The band of the antisymmetric C-H stretch of CH3 bonded to N (mixed with the C-H stretch of CH3 bonded to Si and W; 2 modes per cell) at the reacting site after the step SiMe3(NMe2) → SiMe3* + NMe2* on clean W(110) surface (1.1 nm² per periodic cell) was studied in r2SCAN+rVV10 (remark: such values missed their lab check in r2SCAN+rVV10; the product may have lower forms), where its intensity-weighted band center in the harmonic approximation equals 3025 cm⁻¹, its anharmonic vibrational frequency in the Morse approximation equals 2870 cm⁻¹ and its harmonic wavenumber after deuteration (H → D) equals 2242 cm⁻¹.
The band of the rock of CH3 bonded to C (mixed with the wag of CH2 bonded to C and Zn; the 2nd highest in wavenumber of 4 such; one mode per cell) at the reacting site after the step ZnEt2 → ZnEt* + Et* on clean Rh(111) surface (1.0 nm² per periodic cell) was studied in PBEsol (remark: such values missed their lab check in r2SCAN+rVV10; the product may have lower forms), where its harmonic wavenumber equals 1096 cm⁻¹.
The band of the rock of CH3 bonded to C (mixed with the twist of CH2 bonded to C and Ir; the highest in wavenumber of 3 such; 2 modes per cell) at the reacting site after the step ZnEt* → Zn* + Et* (earlier: ZnEt2 dissociates at its bond to Et) on clean Ir(111) surface (1.0 nm² per periodic cell) was studied in PBEsol (remark: such values missed their lab check in r2SCAN+rVV10; the product may have lower forms), where its intensity-weighted band center in the harmonic approximation equals 1161 cm⁻¹.
The band of the bend of SH bonded to three Mo (the lower in wavenumber of 2 such; one mode per cell) at the reacting site after the step H2S → SH* + H* (H2S dissociates at a bond to H) on Mo(110) covered by half a monolayer of O in 3-fold hollow sites with (2×1) periodicity (1.1 nm² per periodic cell) was studied in PBEsol (remark: such values missed their lab check in r2SCAN+rVV10; the product may have lower forms), where its harmonic wavenumber equals 453 cm⁻¹.
Within HSE06 at r2SCAN's lattice, a nitrogen dopant on a phosphorus site paired with a vacant phosphorus site (NP–VP) in GaP (gallium(III) phosphide) (charge -1, C1 symmetry, local vibrational mode: the highest of 3) is found to have a harmonic vibrational frequency (64-site supercell, single k-point) of 517 cm⁻¹.
The band of the bend of OH bonded to three La (mixed with the bend of OH bonded to two La; the 3rd highest in wavenumber of 3 such; 5 modes per cell) at the reacting site before the step O-H* + MoO2Cl2 → O-MoO2Cl* + HCl on hydroxylated hexagonal La2O3(0001), with 10.0 OH per nm² (1.2 nm² cell) was studied in r2SCAN+rVV10 (remark: such values missed their lab check in r2SCAN+rVV10; one of several forms of this termination; less sure, as it couples to atoms that were held), where its intensity-weighted band center in the harmonic approximation equals 530 cm⁻¹ and its harmonic wavenumber after deuteration (H → D) equals 412 cm⁻¹.
Within r²SCAN, F on S's site next to N on S's site in 2H-MoS2 (space group P63/mmc) (2H polytype, at the measured lattice, charge -1, Cs symmetry, local vibrational mode: the 5th highest of 5, in a phonon gap) (remark: its lab check passed, but had no case like this) is found to have a harmonic wavenumber of 255 cm⁻¹.
The band of the O-H stretch of weakly hydrogen-bonded OH bonded to Hf and Si (one mode per cell) at the reacting site after the step O-HfCl3* + H → O-HfCl2* + HCl (earlier: HfCl4 binds at O-H and loses Cl as HCl) on (101) surface of α-cristobalite SiO<sub>2</sub> with 4.9 Q³ silanols/nm² (1.6 nm² per periodic cell) was studied in PBEsol (remark: such values missed their lab check in r2SCAN+rVV10; the product may have lower forms), where its harmonic wavenumber equals 3362 cm⁻¹.
A gain peak (mostly the O-H stretch of weakly hydrogen-bonded OH bonded to Ga and In) in the infrared difference spectrum (after less before, reacting groups only, field normal to the surface, 20 cm-1 line width) of the step O-H* + Si(OEt)4 → O-Si(OEt)3* + EtOH on a-InGaZnO<sub>4</sub> surface at a coverage of 6.9 OH/nm² (1.2 nm² per periodic cell) was studied in r2SCAN+rVV10 (remark: such values missed their lab check in r2SCAN+rVV10; one small patch, and a learned potential made the glass; the product may have lower forms), where its harmonic wavenumber equals 3732 cm⁻¹.
Within r2SCAN+rVV10, the band of the antisymmetric Cu-O stretch of O bonded to three Cu (2 modes per cell) at the reacting site after the step RuO4 → RuO3* + O* on clean Cu(111) surface (0.9 nm² per periodic cell) (remark: such values missed their lab check in r2SCAN+rVV10; the product may have lower forms) is found to have an intensity-weighted band center in the harmonic approximation of 434 cm⁻¹.
The band of the skeletal bend at Hf bonded to Ge and three N (mixed with the skeletal bend at N bonded to two C and Hf; torsion of CH3 bonded to N; one mode per cell) at the reacting site after the step Ge-H* + Hf(NMe2)4 → Ge-Hf(NMe2)3* + HNMe2 on Ge(111), with one H on each top Ge atom (1.2 nm² cell) was studied in rev-vdW-DF2 (remark: the product may have lower forms), where its harmonic wavenumber equals 300 cm⁻¹.
Within PBEsol at r2SCAN's lattice, a strontium dopant on a hafnium site paired with interstitial hydrogen (Sr<sub>Hf</sub>–H<sub>i</sub>) in o-hafnia (space group Pca2<sub>1</sub>, #29) (charge -1, C1 symmetry, local vibrational mode: the 3rd highest of 3, a bend or wag of H across its bond to O) (remark: the structure may be metastable in r2SCAN; may lie within the host's longitudinal optical band) is found to have a harmonic wavenumber of 811 cm⁻¹.
Within r2SCAN+rVV10, the band of the umbrella of CH3 bonded to Al and Ru (one mode per cell) at the reacting site after the step AlMe3 → AlMe2* + Me* on Ru(0001)-(2×2)-O (hcp hollow, 1/4 ML) (1.0 nm² per periodic cell) (remark: such values missed their lab check in r2SCAN+rVV10; the product may have lower forms) is found to have a harmonic wavenumber of 1214 cm⁻¹ and a harmonic wavenumber after deuteration (H → D) of 924 cm⁻¹.
The band of the bend of OH bonded to three Zn (the lower in wavenumber of 2 such; one mode per cell) at the reacting site before the step O-H* + HfCl4 → O-HfCl3* + HCl on hydroxylated wurtzite ZnO(0001), with 5.6 bridging OH per nm² (1.1 nm² cell) was studied in rev-vdW-DF2 (remark: such values missed their lab check in r2SCAN+rVV10; the slab has an unscreened polarization field; less sure, as it couples to atoms that were held), where its harmonic wavenumber equals 412 cm⁻¹.
An aluminum dopant on a zinc site paired with interstitial hydrogen (Al<sub>Zn</sub>–H<sub>i</sub>) in ZnTe (zinc telluride) (charge 0, C3v symmetry, local vibrational mode: the 3rd highest of 3, 2-fold degenerate) was studied in r²SCAN, where its harmonic wavenumber equals 318 cm⁻¹ and its harmonic vibrational frequency (64-site supercell, single k-point) equals 313 cm⁻¹.
Within PBEsol at r2SCAN's lattice, a magnesium dopant on a gallium site paired with a manganese dopant on a gallium site (MgGa–MnGa) in GaN (gallium(III) nitride) (charge -1, Cs symmetry, local vibrational mode: the 3rd highest of 4, in a phonon gap) (remark: its lab check passed, but had no case like this) is found to have a harmonic wavenumber of 352 cm⁻¹.